Computed values

formula	symmetry	system	theory	remark	result
HfZrO4	Pc	La on Hf's site next to a vacancy of O, polar orthorhombic phase, Hf and Zr in alternate (001) planes, charge -2, spin 1/2, on the O site with 2 Hf and 1 Zr at a mean 2.11 Å, about C1 symmetry, nucleus: Hf with 6 O at 2.06 to 2.27 Å, 3.36 Å from the atom with the most spin	hybrid DFT (HSE06)	-	site spin magnetisation (Voronoi-cell integration) 0.096 electrons; PAW-sphere p spin population of the atom 0.001 electrons; d-orbital spin population in the atom's PAW sphere 0.066 electrons
Ge	-	C–vacancy pair (C_Ge–V_Ge), at the measured lattice, charge -1, spin 1/2, about Cs symmetry, nucleus: Ge with 4 Ge at 2.44 to 2.48 Å, 3.55 Å from the atom with the most spin	PBEsol on HSE06 geometries	sensitive to the k-mesh	site spin magnetisation (Voronoi-cell integration) 0.033 electrons
hexagonal La2O3	P-3m1	vanadium (V, which isn't a vacancy) on La's site, charge 0, spin 1, about C3v symmetry, nucleus: La with 7 O at 2.34 to 2.73 Å, 3.39 Å from the atom with the most spin, mean of 3 alike	r2SCAN on HSE06 geometries	-	site spin magnetisation (Voronoi-cell integration) 0.005 electrons
zircon (ZrSiO4)	-	N–vacancy complex (N_O–V_O), charge +2, spin 1/2, about Cs symmetry, nucleus: Si with 3 O at 1.63 Å and 1 N at 1.77 Å, 1.77 Å from the atom with the most spin	r2SCAN on HSE06 geometries	-	site spin magnetisation (Voronoi-cell integration) 0.009 electrons
o-HfO2	Pca2_1	Mg–Si complex (Mg_Hf–Si_Hf), charge -1, spin 1/2, about C1 symmetry, nucleus: Hf with 7 O at 2.05 to 2.32 Å, 3.45 Å from the atom with the most spin	r2SCAN on HSE06 geometries	this charge is never the stable one; the electron may be partly the host's own	site spin magnetisation (Voronoi-cell integration) -0.002 electrons
GaN	-	Cd–Mn complex (Cd_Ga–Mn_Ga), charge -1, spin 2, about Cs symmetry, nucleus: Ga with 4 N at 1.95 Å, 3.18 Å from the atom with the most spin, mean of 2 alike	hybrid DFT (HSE06)	-	site spin magnetisation (Voronoi-cell integration) 0.004 electrons; integrated s spin density inside the atomic PAW sphere 0.002 electrons; PAW-sphere p spin population of the atom 0.002 electrons
hexagonal BN	-	B–Si complex (B_N–Si_B), at the measured lattice, charge 0, spin 1/2, about Cs symmetry, nucleus: Si with 2 N at 1.66 Å and 1 B at 1.76 Å, part of the defect, 1.76 Å from the atom with the most spin	hybrid DFT (HSE06)	-	site spin magnetisation (Voronoi-cell integration) 0.119 electrons; integrated s spin density inside the atomic PAW sphere 0.002 electrons; PAW-sphere p spin population of the atom 0.047 electrons; d-orbital spin population in the atom's PAW sphere 0.010 electrons
4H-SiC	-	Ge–O complex (Ge_Si–O_C), 4H polytype, charge +1, spin 1/2, on the hexagonal site of C and the quasi-cubic site of Si, about Cs symmetry, nucleus: Si with 4 C at 1.87 to 1.89 Å, 2.96 Å from the atom with the most spin, mean of 2 alike	hybrid DFT (HSE06)	-	site spin magnetisation (Voronoi-cell integration) 0.025 electrons; integrated s spin density inside the atomic PAW sphere 0.004 electrons; PAW-sphere p spin population of the atom 0.004 electrons; d-orbital spin population in the atom's PAW sphere 0.006 electrons